Relaxed structures from a DFT study of an adatom of Ni on free-standing monolayer WS2 (2H) under 4% biaxial tension

They can include metastable forms and reference structures, such as a clean host or a free molecule. Learned potentials proposed many of the starting structures, and made any amorphous part.

A slab (NiS72W36, charge -1, net moment 3 μB), relaxed in r2SCAN+rVV10:
109
Lattice="19.7807 0 0 -9.8903 17.1306 0 0 0 19" pbc="T T F"
S 3.299 1.897 7.933
S 6.597 1.9 7.898
S 9.888 1.9 7.898
S 13.186 1.897 7.932
S -1.648 4.809 7.938
S 1.645 4.762 7.933
S 4.945 4.757 7.902
S 8.243 4.759 7.89
S 11.54 4.758 7.901
S 14.84 4.762 7.932
S -3.298 7.625 7.913
S 0.002 7.625 7.914
S 3.297 7.616 7.898
S 6.595 7.612 7.891
S 9.89 7.612 7.89
S 13.188 7.616 7.898
S -4.941 10.47 7.897
S -1.648 10.473 7.898
S 1.645 10.47 7.897
S 4.942 10.467 7.898
S 8.243 10.468 7.901
S 11.543 10.467 7.898
S -6.583 13.316 7.913
S -3.292 13.321 7.898
S -0.003 13.321 7.898
S 3.288 13.316 7.913
S 6.589 13.324 7.932
S 9.897 13.324 7.932
S -8.197 16.153 7.938
S -4.933 16.173 7.913
S -1.648 16.174 7.896
S 1.638 16.173 7.913
S 4.902 16.153 7.937
S -0.025 1.888 8.082
S 16.51 1.888 8.081
S 8.243 16.208 8.082
W 4.963 2.856 9.427
W 8.243 2.858 9.413
W 11.523 2.856 9.426
W 3.307 5.723 9.427
W 6.598 5.712 9.412
W 9.887 5.712 9.412
W 13.178 5.723 9.426
W -4.949 8.578 9.421
W -1.648 8.585 9.427
W 1.653 8.578 9.422
W 4.948 8.563 9.414
W 8.243 8.56 9.412
W 11.537 8.563 9.413
W -6.583 11.409 9.421
W -3.294 11.421 9.419
W -0.002 11.421 9.419
W 3.288 11.409 9.421
W 6.587 11.404 9.427
W 9.898 11.404 9.427
W -4.927 14.265 9.427
W -1.648 14.272 9.419
W 1.632 14.265 9.427
W -3.282 17.127 9.421
W -0.013 17.127 9.421
W 1.694 2.88 9.47
W 14.792 2.88 9.469
W -3.298 5.745 9.456
W 0.002 5.745 9.456
W 8.243 14.223 9.469
W -8.211 14.255 9.456
W 4.916 14.255 9.455
W -6.561 17.113 9.456
W 3.266 17.114 9.455
W -1.648 3.024 9.555
W -9.743 17.045 9.555
W 6.447 17.045 9.554
S 6.61 1.904 10.939
S 9.876 1.904 10.939
S 4.961 4.766 10.938
S 8.243 4.761 10.932
S 11.525 4.766 10.938
S 3.306 7.626 10.94
S 6.597 7.611 10.932
S 9.888 7.611 10.932
S 13.179 7.626 10.939
S -4.94 10.471 10.942
S -1.648 10.481 10.944
S 1.644 10.471 10.942
S 4.939 10.454 10.939
S 8.243 10.451 10.938
S 11.546 10.454 10.939
S -3.285 13.317 10.943
S -0.011 13.317 10.943
S -1.648 16.172 10.942
S 3.351 1.906 10.965
S 13.134 1.906 10.965
S 1.679 4.803 10.965
S 14.806 4.802 10.965
S -1.648 4.889 11.03
S -3.306 7.656 10.953
S 0.01 7.656 10.953
S -6.56 13.294 10.953
S 3.265 13.294 10.953
S 6.57 13.275 10.965
S 9.915 13.275 10.965
S -8.128 16.113 11.029
S 4.832 16.113 11.029
S -4.903 16.165 10.953
S 1.608 16.165 10.953
Ni 18.133 0.951 11.106
S 0.159 1.995 11.11
S 16.327 1.993 11.108
S 8.242 15.996 11.109

A slab (NiS72W36, charge -1, net moment 1 μB), relaxed in r2SCAN+rVV10:
109
Lattice="19.7807 0 0 -9.8903 17.1306 0 0 0 19" pbc="T T F"
S 0 1.913 7.531
S 3.303 1.907 7.53
S 6.594 1.905 7.529
S 9.89 1.904 7.527
S 13.186 1.905 7.528
S 16.478 1.907 7.53
S -1.65 4.761 7.527
S 1.651 4.761 7.527
S 4.947 4.758 7.529
S 8.243 4.759 7.528
S 11.538 4.759 7.528
S 14.834 4.758 7.529
S -3.297 7.614 7.526
S 0.001 7.612 7.526
S 3.299 7.615 7.526
S 6.595 7.614 7.528
S 9.891 7.613 7.528
S 13.187 7.613 7.527
S -4.944 10.467 7.526
S -1.647 10.468 7.524
S 1.649 10.469 7.524
S 4.946 10.467 7.526
S 8.244 10.467 7.53
S 11.538 10.467 7.529
S -6.592 13.32 7.527
S -3.297 13.324 7.526
S 0 13.323 7.524
S 3.298 13.324 7.526
S 6.593 13.32 7.528
S 9.891 13.316 7.531
S -8.233 16.174 7.531
S -4.942 16.179 7.527
S -1.647 16.179 7.525
S 1.646 16.179 7.525
S 4.941 16.179 7.527
S 8.234 16.174 7.531
W 0 0 9.007
W 6.597 -0.001 9.046
W 9.89 0 9.045
W 13.183 -0.001 9.046
W 8.243 2.856 9.047
W 11.537 2.855 9.047
W -3.298 5.713 9.046
W 0 5.711 9.047
W 3.299 5.713 9.046
W 6.595 5.711 9.048
W 9.891 5.71 9.048
W 13.186 5.71 9.047
W -4.944 8.565 9.046
W -1.648 8.566 9.044
W 1.649 8.566 9.045
W 4.946 8.565 9.046
W 8.243 8.564 9.048
W 11.54 8.564 9.048
W -6.59 11.417 9.047
W -3.295 11.419 9.044
W 0.001 11.42 9.044
W 3.297 11.42 9.044
W 6.592 11.417 9.047
W -4.944 14.275 9.047
W -1.647 14.275 9.044
W 1.648 14.275 9.044
W 4.945 14.275 9.047
W 3.31 0.01 9.05
W 16.471 0.009 9.05
W 1.663 2.861 9.051
W 4.949 2.857 9.051
W 14.832 2.857 9.051
W 18.118 2.861 9.05
W 9.891 11.416 9.052
W 8.244 14.26 9.051
W 11.537 14.26 9.051
S 0 1.941 10.604
S 3.303 1.907 10.573
S 6.597 1.903 10.567
S 9.89 1.902 10.566
S 13.183 1.903 10.567
S 16.477 1.907 10.572
S -1.651 4.765 10.567
S 1.652 4.765 10.567
S 4.947 4.762 10.568
S 8.243 4.759 10.567
S 11.538 4.759 10.567
S 14.834 4.761 10.567
S -3.296 7.616 10.565
S 0.001 7.615 10.564
S 3.298 7.616 10.565
S 6.593 7.614 10.567
S 9.891 7.612 10.567
S 13.189 7.613 10.566
S -4.942 10.466 10.565
S -1.646 10.469 10.564
S 1.648 10.469 10.564
S 4.943 10.467 10.565
S 8.241 10.465 10.568
S 11.542 10.465 10.568
S -6.588 13.317 10.567
S -3.295 13.323 10.564
S 0 13.322 10.563
S 3.296 13.323 10.564
S 6.589 13.317 10.567
S 9.891 13.317 10.573
S -8.208 16.159 10.604
S -4.937 16.178 10.567
S -1.646 16.177 10.565
S 1.645 16.177 10.565
S 4.937 16.178 10.566
S 8.208 16.16 10.604
Ni 0 -0.001 11.476

A slab (NiS72W36, charge -2, net moment 2 μB), relaxed in r2SCAN+rVV10:
109
Lattice="19.7807 0 0 -9.8903 17.1306 0 0 0 19" pbc="T T F"
S 3.298 1.9 7.786
S 6.595 1.901 7.762
S 9.89 1.901 7.762
S 13.188 1.9 7.786
S -1.648 4.761 7.803
S 1.646 4.76 7.786
S 4.946 4.758 7.763
S 8.243 4.758 7.756
S 11.54 4.758 7.763
S 14.839 4.76 7.786
S -3.294 7.612 7.775
S -0.001 7.612 7.775
S 3.296 7.616 7.762
S 6.594 7.614 7.756
S 9.892 7.614 7.756
S 13.19 7.616 7.763
S -4.943 10.47 7.765
S -1.647 10.469 7.766
S 1.648 10.47 7.765
S 4.943 10.469 7.762
S 8.243 10.469 7.763
S 11.543 10.469 7.763
S -6.593 13.326 7.775
S -3.296 13.324 7.766
S 0.001 13.324 7.766
S 3.298 13.326 7.775
S 6.592 13.325 7.786
S 9.894 13.325 7.786
S -8.239 16.178 7.803
S -4.946 16.178 7.775
S -1.647 16.177 7.765
S 1.651 16.178 7.775
S 4.944 16.178 7.803
S -0.012 1.896 7.885
S 16.497 1.896 7.885
S 8.243 16.193 7.885
W 6.599 -0.001 9.284
W 9.887 -0.001 9.284
W 1.682 2.874 9.316
W 4.958 2.858 9.285
W 8.243 2.856 9.276
W 11.528 2.857 9.286
W 14.804 2.874 9.316
W -3.296 5.724 9.308
W 0.001 5.724 9.308
W 3.306 5.719 9.285
W 6.597 5.712 9.274
W 9.889 5.712 9.274
W 13.18 5.719 9.286
W -4.945 8.57 9.284
W -1.647 8.572 9.289
W 1.651 8.57 9.284
W 4.947 8.565 9.276
W 8.243 8.562 9.274
W 11.539 8.565 9.276
W -6.589 11.417 9.284
W -3.295 11.421 9.283
W 0 11.421 9.283
W 3.295 11.417 9.284
W 6.591 11.409 9.286
W 9.895 11.409 9.286
W 8.243 14.238 9.317
W -8.229 14.268 9.308
W -4.938 14.272 9.289
W -1.647 14.274 9.283
W 1.643 14.272 9.289
W 4.934 14.268 9.308
W -6.581 17.124 9.307
W 3.286 17.124 9.308
W -1.648 2.911 9.382
W -9.841 17.103 9.382
W 6.546 17.103 9.382
S 3.336 1.907 10.818
S 6.605 1.905 10.798
S 9.881 1.905 10.799
S 13.149 1.907 10.818
S 1.672 4.79 10.818
S 4.957 4.765 10.797
S 8.243 4.761 10.791
S 11.528 4.765 10.798
S 14.814 4.79 10.818
S -3.3 7.633 10.81
S 0.005 7.633 10.81
S 3.304 7.622 10.798
S 6.596 7.612 10.791
S 9.889 7.612 10.792
S 13.182 7.622 10.799
S -4.943 10.47 10.801
S -1.647 10.474 10.802
S 1.648 10.47 10.801
S 4.942 10.459 10.798
S 8.243 10.456 10.798
S 11.544 10.459 10.799
S -6.578 13.31 10.81
S -3.291 13.321 10.802
S -0.004 13.321 10.802
S 3.283 13.31 10.81
S 6.579 13.288 10.818
S 9.907 13.288 10.818
S -4.925 16.173 10.81
S -1.648 16.177 10.8
S 1.63 16.173 10.81
S 0.127 1.976 10.944
S 16.359 1.976 10.943
S -1.647 4.814 10.855
S 8.243 16.033 10.944
S -8.193 16.151 10.855
S 4.898 16.151 10.855
Ni 18.134 0.952 11.244

A slab (NiS72W36, charge -2, net moment 2 μB), relaxed in r2SCAN+rVV10:
109
Lattice="19.7807 0 0 -9.8903 17.1306 0 0 0 19" pbc="T T F"
S 3.298 1.9 7.789
S 6.595 1.9 7.766
S 9.89 1.9 7.766
S 13.188 1.9 7.789
S -1.647 4.761 7.805
S 1.646 4.76 7.789
S 4.946 4.758 7.766
S 8.243 4.758 7.759
S 11.54 4.758 7.766
S 14.839 4.76 7.789
S -3.294 7.612 7.778
S -0.001 7.612 7.779
S 3.295 7.616 7.766
S 6.594 7.613 7.759
S 9.891 7.613 7.759
S 13.19 7.616 7.765
S -4.942 10.469 7.769
S -1.647 10.469 7.771
S 1.647 10.469 7.769
S 4.943 10.469 7.766
S 8.243 10.468 7.765
S 11.543 10.469 7.765
S -6.593 13.325 7.778
S -3.296 13.323 7.77
S 0.001 13.323 7.771
S 3.298 13.325 7.778
S 6.591 13.325 7.789
S 9.894 13.325 7.788
S -8.238 16.177 7.805
S -4.946 16.178 7.778
S -1.648 16.176 7.769
S 1.651 16.178 7.778
S 4.943 16.177 7.805
S -0.012 1.896 7.887
S 16.497 1.896 7.887
S 8.243 16.193 7.886
W 6.599 -0.001 9.287
W 9.887 -0.001 9.287
W 1.682 2.874 9.319
W 4.958 2.857 9.289
W 8.243 2.856 9.279
W 11.528 2.857 9.288
W 14.803 2.874 9.319
W -3.296 5.724 9.31
W 0.001 5.724 9.311
W 3.306 5.719 9.289
W 6.597 5.711 9.277
W 9.889 5.711 9.277
W 13.18 5.719 9.288
W -4.946 8.569 9.287
W -1.648 8.572 9.293
W 1.65 8.569 9.288
W 4.947 8.564 9.279
W 8.243 8.562 9.277
W 11.539 8.564 9.279
W -6.59 11.417 9.287
W -3.295 11.421 9.287
W 0 11.421 9.287
W 3.294 11.417 9.287
W 6.591 11.408 9.288
W 9.895 11.408 9.288
W 8.243 14.237 9.318
W -8.229 14.268 9.31
W -4.939 14.272 9.292
W -1.648 14.274 9.287
W 1.643 14.272 9.292
W 4.934 14.268 9.31
W -6.581 17.124 9.31
W 3.286 17.124 9.31
W -1.648 2.911 9.383
W -9.841 17.102 9.383
W 6.546 17.102 9.383
S 3.336 1.907 10.821
S 6.605 1.905 10.802
S 9.881 1.905 10.802
S 13.149 1.907 10.82
S 1.672 4.79 10.821
S 4.957 4.765 10.801
S 8.243 4.761 10.795
S 11.528 4.765 10.8
S 14.813 4.789 10.82
S -3.3 7.632 10.813
S 0.005 7.632 10.814
S 3.304 7.621 10.802
S 6.597 7.612 10.795
S 9.889 7.612 10.794
S 13.181 7.621 10.801
S -4.943 10.469 10.804
S -1.648 10.474 10.806
S 1.648 10.469 10.805
S 4.943 10.459 10.802
S 8.243 10.455 10.8
S 11.543 10.459 10.801
S -6.579 13.31 10.813
S -3.291 13.321 10.806
S -0.004 13.321 10.806
S 3.284 13.31 10.813
S 6.579 13.288 10.82
S 9.907 13.288 10.82
S -4.926 16.173 10.813
S -1.648 16.177 10.804
S 1.631 16.173 10.813
S 0.127 1.976 10.946
S 16.358 1.976 10.945
S -1.648 4.813 10.857
S 8.243 16.032 10.945
S -8.194 16.151 10.857
S 4.899 16.151 10.857
Ni 18.133 0.951 11.241

A slab (NiS72W36, charge -2, net moment 2 μB), relaxed in r2SCAN+rVV10:
109
Lattice="19.7807 0 0 -9.8903 17.1306 0 0 0 19" pbc="T T F"
S 0.001 1.914 7.53
S 3.302 1.906 7.534
S 6.595 1.905 7.531
S 9.891 1.904 7.53
S 13.187 1.905 7.532
S 16.479 1.906 7.534
S -1.65 4.76 7.53
S 1.651 4.76 7.53
S 4.948 4.758 7.532
S 8.243 4.759 7.531
S 11.539 4.759 7.531
S 14.834 4.758 7.532
S -3.297 7.614 7.528
S 0.001 7.612 7.529
S 3.299 7.614 7.528
S 6.595 7.613 7.53
S 9.891 7.612 7.531
S 13.187 7.612 7.53
S -4.944 10.467 7.528
S -1.647 10.468 7.527
S 1.649 10.468 7.527
S 4.946 10.467 7.528
S 8.244 10.467 7.531
S 11.539 10.467 7.531
S -6.592 13.32 7.529
S -3.296 13.324 7.528
S 0.001 13.323 7.527
S 3.298 13.324 7.528
S 6.593 13.32 7.529
S 9.891 13.318 7.533
S -8.232 16.173 7.529
S -4.941 16.179 7.529
S -1.647 16.179 7.528
S 1.648 16.179 7.528
S 4.942 16.18 7.529
S 8.233 16.173 7.529
W 0.001 -0.001 9.001
W 3.308 0.007 9.049
W 6.598 0 9.046
W 9.891 0 9.045
W 13.184 0 9.046
W 16.474 0.007 9.05
W 8.243 2.855 9.048
W 11.538 2.855 9.048
W -3.298 5.713 9.047
W 0.001 5.71 9.047
W 3.299 5.713 9.047
W 6.595 5.711 9.048
W 9.891 5.71 9.048
W 13.187 5.71 9.048
W -4.944 8.565 9.046
W -1.648 8.565 9.044
W 1.649 8.566 9.044
W 4.946 8.565 9.046
W 8.243 8.564 9.048
W 11.54 8.564 9.048
W -6.591 11.417 9.046
W -3.295 11.419 9.044
W 0.001 11.42 9.043
W 3.297 11.42 9.044
W 6.593 11.417 9.046
W -4.944 14.275 9.046
W -1.647 14.275 9.044
W 1.648 14.275 9.044
W 4.945 14.275 9.046
W 8.244 14.263 9.05
W 11.539 14.262 9.049
W 1.66 2.86 9.05
W 4.95 2.857 9.051
W 14.832 2.857 9.052
W 18.122 2.86 9.051
W 9.891 11.415 9.051
S 0.001 1.938 10.6
S 3.301 1.905 10.568
S 6.598 1.903 10.565
S 9.891 1.902 10.563
S 13.184 1.903 10.565
S 16.48 1.905 10.569
S -1.651 4.764 10.564
S 1.653 4.764 10.564
S 4.947 4.761 10.565
S 8.243 4.758 10.565
S 11.539 4.758 10.565
S 14.835 4.761 10.565
S -3.296 7.616 10.562
S 0.001 7.615 10.561
S 3.298 7.616 10.562
S 6.594 7.614 10.564
S 9.891 7.613 10.564
S 13.189 7.614 10.564
S -4.942 10.467 10.562
S -1.647 10.469 10.56
S 1.649 10.469 10.56
S 4.944 10.467 10.562
S 8.241 10.465 10.565
S 11.542 10.465 10.565
S -6.589 13.317 10.563
S -3.295 13.323 10.56
S 0.001 13.323 10.56
S 3.296 13.323 10.561
S 6.591 13.317 10.563
S 9.891 13.319 10.568
S -8.209 16.16 10.599
S -4.937 16.178 10.563
S -1.646 16.177 10.562
S 1.647 16.177 10.562
S 4.938 16.178 10.563
S 8.211 16.16 10.6
Ni -9.889 17.128 11.473

A slab (NiS72W36, charge +2), relaxed in HSE06:
109
Lattice="19.7116 0 0 -9.8558 17.0708 0 0 0 19" pbc="T T F"
S 0.003 1.905 7.499
S 3.288 1.898 7.493
S 6.572 1.898 7.488
S 9.854 1.898 7.488
S 13.137 1.898 7.493
S 16.423 1.906 7.498
S -1.643 4.746 7.487
S 1.644 4.746 7.487
S 4.929 4.741 7.488
S 8.213 4.741 7.488
S 11.496 4.741 7.487
S 14.782 4.746 7.487
S -3.285 7.588 7.484
S -0.001 7.588 7.484
S 3.283 7.584 7.487
S 6.571 7.584 7.493
S 9.855 7.584 7.493
S 13.143 7.584 7.487
S -4.924 10.43 7.487
S -1.643 10.431 7.484
S 1.639 10.43 7.487
S 4.922 10.425 7.499
S 8.213 10.427 7.506
S 11.504 10.425 7.499
S -6.561 13.276 7.498
S -3.282 13.277 7.487
S -0.004 13.277 7.487
S 3.276 13.276 7.498
S 6.563 13.273 7.521
S 9.863 13.273 7.521
S -8.209 16.125 7.506
S -4.926 16.125 7.493
S -1.643 16.125 7.487
S 1.64 16.125 7.493
S 4.923 16.125 7.505
S 8.213 16.131 7.521
W 0.011 0.017 9.021
W 3.289 0.003 9.013
W 6.573 0.002 9.006
W 9.853 0.002 9.006
W 13.136 0.003 9.013
W 16.415 0.017 9.021
W 4.93 2.847 9.006
W 8.213 2.845 9.005
W 11.495 2.847 9.006
W -1.643 2.856 9.01
W 1.648 2.855 9.007
W 14.778 2.855 9.007
W -3.286 5.694 9.002
W 0 5.694 9.003
W 3.285 5.69 9.004
W 6.57 5.687 9.006
W 9.856 5.687 9.006
W 13.141 5.69 9.003
W -4.925 8.533 9.002
W -1.643 8.535 9.001
W 1.639 8.533 9.003
W 4.922 8.526 9.007
W 8.213 8.53 9.014
W 11.504 8.526 9.007
W -6.561 11.375 9.01
W -3.282 11.379 9.002
W -0.004 11.379 9.002
W 3.275 11.375 9.01
W 6.562 11.363 9.021
W 9.865 11.363 9.021
W -8.193 14.227 9.021
W -4.917 14.226 9.007
W -1.643 14.226 9.003
W 1.631 14.226 9.007
W 4.907 14.227 9.021
W 8.213 14.226 9.021
S 0.007 1.922 10.525
S 3.291 1.905 10.524
S 6.572 1.898 10.522
S 9.853 1.898 10.522
S 13.135 1.905 10.524
S 16.418 1.922 10.524
S 4.928 4.742 10.522
S 8.213 4.74 10.522
S 11.498 4.742 10.522
S -1.643 4.754 10.522
S 1.644 4.75 10.521
S 14.782 4.75 10.521
S -3.283 7.588 10.519
S -0.002 7.588 10.519
S 3.279 7.582 10.521
S 6.566 7.578 10.524
S 9.86 7.578 10.524
S 13.148 7.582 10.521
S -4.918 10.426 10.522
S -1.643 10.43 10.519
S 1.632 10.426 10.522
S 4.91 10.413 10.525
S 8.213 10.417 10.53
S 11.516 10.413 10.525
S -6.545 13.272 10.524
S -3.277 13.274 10.521
S -0.008 13.274 10.521
S 3.26 13.272 10.524
S 6.525 13.252 10.546
S 9.901 13.251 10.546
S -8.2 16.13 10.53
S -4.918 16.124 10.524
S -1.643 16.123 10.522
S 1.632 16.124 10.524
S 4.914 16.13 10.53
S 8.212 16.175 10.546
Ni 8.214 14.225 11.516

A slab (NiS72W36, charge +2, net moment 2 μB), relaxed in HSE06:
109
Lattice="19.7116 0 0 -9.8558 17.0708 0 0 0 19" pbc="T T F"
S 0.004 1.891 7.382
S 3.287 1.894 7.378
S 6.569 1.896 7.372
S 9.852 1.896 7.369
S 13.136 1.897 7.372
S 16.422 1.896 7.377
S -1.641 4.738 7.372
S 1.645 4.74 7.372
S 4.928 4.739 7.371
S 8.211 4.739 7.369
S 11.495 4.74 7.367
S 14.782 4.742 7.367
S -3.285 7.587 7.369
S 0.003 7.587 7.371
S 3.288 7.586 7.372
S 6.571 7.583 7.374
S 9.853 7.582 7.372
S 13.141 7.585 7.368
S -4.931 10.435 7.372
S -1.64 10.434 7.371
S 1.651 10.436 7.376
S 4.937 10.433 7.384
S 8.211 10.423 7.381
S 11.496 10.428 7.377
S -6.573 13.283 7.382
S -3.285 13.28 7.372
S 0.001 13.28 7.372
S 3.29 13.285 7.384
S 6.574 13.279 7.411
S 9.857 13.276 7.407
S -8.21 16.124 7.39
S -4.929 16.125 7.378
S -1.645 16.124 7.372
S 1.639 16.124 7.374
S 4.919 16.125 7.381
S 8.213 16.124 7.407
W 0.014 0.007 8.912
W 3.291 0.003 8.902
W 6.572 0.002 8.89
W 9.852 0.002 8.888
W 13.131 0.006 8.896
W 16.403 0.011 8.903
W -1.644 2.845 8.893
W 1.647 2.848 8.893
W 4.93 2.845 8.89
W 8.212 2.844 8.887
W 11.493 2.846 8.886
W 14.777 2.85 8.888
W -3.286 5.69 8.884
W 0.002 5.69 8.887
W 3.287 5.689 8.888
W 6.571 5.685 8.888
W 9.854 5.685 8.886
W 13.139 5.689 8.883
W -4.928 8.534 8.884
W -1.641 8.536 8.885
W 1.645 8.535 8.888
W 4.929 8.529 8.893
W 8.213 8.524 8.896
W 11.5 8.527 8.888
W -6.571 11.379 8.893
W -3.284 11.382 8.887
W 0.002 11.383 8.888
W 3.29 11.383 8.897
W 6.581 11.36 8.911
W 9.854 11.354 8.903
W -8.2 14.234 8.912
W -4.923 14.227 8.893
W -1.643 14.228 8.888
W 1.638 14.229 8.893
W 4.916 14.245 8.911
W 8.218 14.228 8.905
S 0.006 1.913 10.414
S 3.291 1.903 10.411
S 6.573 1.898 10.406
S 9.853 1.899 10.403
S 13.133 1.906 10.406
S 16.414 1.914 10.41
S -1.644 4.745 10.403
S 1.645 4.746 10.405
S 4.929 4.741 10.405
S 8.213 4.738 10.403
S 11.497 4.741 10.401
S 14.78 4.746 10.401
S -3.285 7.587 10.399
S 0 7.588 10.401
S 3.284 7.583 10.405
S 6.569 7.575 10.409
S 9.86 7.575 10.406
S 13.144 7.582 10.401
S -4.925 10.429 10.403
S -1.642 10.432 10.401
S 1.643 10.432 10.406
S 4.924 10.417 10.414
S 8.218 10.406 10.422
S 11.508 10.413 10.41
S 9.899 13.235 10.438
S -6.553 13.274 10.414
S -3.28 13.276 10.405
S -0.004 13.278 10.405
S 3.27 13.281 10.414
S 6.536 13.257 10.442
S -8.199 16.13 10.426
S -4.919 16.124 10.411
S -1.643 16.124 10.405
S 1.632 16.127 10.409
S 4.908 16.14 10.422
S 8.198 16.181 10.438
Ni 8.24 14.241 11.633

A slab (NiS72W36, charge +1, net moment 1 μB), relaxed in HSE06:
109
Lattice="19.7116 0 0 -9.8558 17.0708 0 0 0 19" pbc="T T F"
S 0.001 1.901 7.41
S 3.296 1.9 7.389
S 6.575 1.899 7.383
S 9.858 1.898 7.38
S 13.142 1.899 7.386
S 16.423 1.899 7.397
S -1.646 4.739 7.39
S 1.648 4.744 7.384
S 4.934 4.743 7.381
S 8.217 4.742 7.378
S 11.5 4.741 7.38
S 14.783 4.74 7.386
S -3.287 7.587 7.38
S -0.001 7.585 7.38
S 3.287 7.588 7.376
S 6.574 7.585 7.376
S 9.858 7.584 7.378
S 13.141 7.584 7.38
S -4.929 10.432 7.38
S -1.645 10.433 7.378
S 1.642 10.433 7.376
S 4.928 10.43 7.376
S 8.215 10.427 7.381
S 11.499 10.428 7.383
S -6.578 13.277 7.392
S -3.292 13.281 7.384
S -0.002 13.279 7.378
S 3.287 13.279 7.38
S 6.572 13.271 7.384
S 9.858 13.267 7.389
S -8.214 16.123 7.415
S -4.931 16.129 7.392
S -1.643 16.124 7.38
S 1.642 16.124 7.38
S 4.929 16.127 7.39
S 8.21 16.12 7.41
W 3.298 0.02 8.919
W 6.576 0.003 8.903
W 9.856 0.001 8.898
W 13.136 0.001 8.903
W 16.413 0.008 8.92
W 19.708 0.002 8.906
W 8.218 2.847 8.899
W 11.498 2.846 8.9
W 14.779 2.848 8.911
W 1.667 2.857 8.911
W 4.938 2.851 8.906
W 18.055 2.853 8.92
W -3.288 5.694 8.903
W 0.001 5.692 8.902
W 3.292 5.696 8.898
W 6.576 5.691 8.896
W 9.858 5.689 8.897
W 13.14 5.69 8.9
W -4.929 8.535 8.898
W -1.643 8.537 8.897
W 1.644 8.536 8.894
W 4.93 8.534 8.894
W 8.215 8.53 8.896
W 11.499 8.531 8.899
W -3.287 11.381 8.898
W -0.001 11.381 8.895
W 3.285 11.379 8.894
W 6.569 11.372 8.898
W 9.856 11.369 8.906
W 13.142 11.374 8.903
W -4.932 14.228 8.907
W -1.643 14.227 8.898
W 1.641 14.226 8.897
W 4.928 14.224 8.902
W 8.215 14.199 8.911
W 11.488 14.205 8.919
S 3.305 1.914 10.431
S 6.582 1.9 10.42
S 9.857 1.897 10.417
S 13.133 1.897 10.423
S 16.413 1.904 10.435
S 0.015 1.954 10.444
S 8.217 4.744 10.416
S 11.497 4.743 10.418
S 14.779 4.749 10.423
S -1.648 4.759 10.425
S 1.655 4.76 10.42
S 4.936 4.751 10.418
S -3.286 7.592 10.417
S 0.001 7.592 10.415
S 3.288 7.593 10.413
S 6.572 7.586 10.414
S 9.856 7.583 10.416
S 13.141 7.586 10.417
S -4.925 10.428 10.418
S -1.642 10.433 10.414
S 1.642 10.433 10.412
S 4.925 10.427 10.413
S 8.209 10.42 10.418
S 11.501 10.421 10.421
S -6.566 13.262 10.425
S -3.284 13.277 10.418
S -0.001 13.276 10.414
S 3.282 13.274 10.415
S 6.561 13.258 10.42
S 9.851 13.252 10.432
S -8.179 16.103 10.449
S -4.913 16.126 10.425
S -1.638 16.122 10.418
S 1.638 16.12 10.417
S 4.91 16.119 10.425
S 8.171 16.081 10.444
Ni 19.684 0.016 11.624

A slab (NiS72W36, net moment 2 μB), relaxed in HSE06:
109
Lattice="19.7116 0 0 -9.8558 17.0708 0 0 0 19" pbc="T T F"
S 0.007 1.902 7.398
S 3.291 1.9 7.396
S 6.574 1.897 7.393
S 9.857 1.896 7.396
S 13.14 1.897 7.402
S 16.421 1.897 7.404
S -1.644 4.742 7.396
S 1.643 4.746 7.391
S 4.931 4.74 7.392
S 8.215 4.739 7.394
S 11.498 4.739 7.396
S 14.783 4.743 7.395
S -3.288 7.589 7.394
S -0.002 7.588 7.392
S 3.282 7.585 7.391
S 6.571 7.58 7.396
S 9.858 7.58 7.399
S 13.141 7.586 7.396
S -4.933 10.435 7.4
S -1.645 10.434 7.394
S 1.642 10.433 7.396
S 4.926 10.423 7.399
S 8.215 10.418 7.401
S 11.492 10.429 7.406
S -6.571 13.284 7.406
S -3.285 13.278 7.396
S -0.002 13.278 7.396
S 3.282 13.282 7.405
S 6.562 13.271 7.423
S 9.859 13.275 7.428
S -8.2 16.128 7.4
S -4.922 16.124 7.399
S -1.641 16.125 7.396
S 1.641 16.124 7.402
S 4.922 16.126 7.409
S 8.214 16.132 7.423
W 0.03 0.016 8.92
W 3.296 0.007 8.917
W 6.575 0.003 8.912
W 9.854 0.002 8.914
W 13.136 0.003 8.923
W 16.408 0.011 8.929
W -1.641 2.848 8.914
W 4.934 2.847 8.909
W 8.215 2.844 8.911
W 11.496 2.845 8.913
W 1.649 2.855 8.91
W 14.781 2.853 8.915
W -3.287 5.693 8.91
W 0.001 5.693 8.907
W 3.286 5.69 8.907
W 6.572 5.684 8.909
W 9.856 5.684 8.912
W 13.141 5.69 8.911
W -4.929 8.535 8.911
W -1.644 8.536 8.908
W 1.641 8.533 8.908
W 4.923 8.525 8.91
W 8.213 8.522 8.917
W 11.501 8.528 8.915
W 6.572 11.346 8.92
W -3.285 11.382 8.911
W -0.003 11.381 8.91
W 3.284 11.378 8.915
W 9.844 11.354 8.928
W 13.138 11.383 8.919
W -8.197 14.249 8.928
W -4.92 14.227 8.915
W -1.643 14.227 8.911
W 1.634 14.225 8.916
W 4.909 14.236 8.93
W 8.208 14.228 8.908
S 0.013 1.916 10.428
S 3.293 1.908 10.426
S 6.573 1.899 10.427
S 9.855 1.898 10.429
S 13.137 1.905 10.432
S 16.42 1.914 10.433
S -1.642 4.748 10.424
S 1.644 4.749 10.424
S 4.929 4.741 10.424
S 8.213 4.738 10.427
S 11.498 4.741 10.428
S 14.784 4.748 10.428
S -3.285 7.588 10.425
S -0.001 7.588 10.423
S 3.28 7.582 10.424
S 6.565 7.574 10.427
S 9.859 7.575 10.429
S 13.145 7.584 10.428
S -4.926 10.431 10.427
S -1.644 10.432 10.425
S 1.638 10.429 10.424
S 4.918 10.412 10.429
S 8.208 10.405 10.44
S 11.502 10.417 10.433
S 6.527 13.234 10.444
S -6.556 13.282 10.433
S -3.281 13.277 10.428
S -0.006 13.275 10.428
S 3.267 13.275 10.433
S 9.89 13.257 10.45
S -8.193 16.14 10.439
S -4.916 16.126 10.429
S -1.642 16.124 10.428
S 1.633 16.123 10.432
S 4.915 16.13 10.443
S 8.229 16.182 10.444
Ni 8.182 14.243 11.609
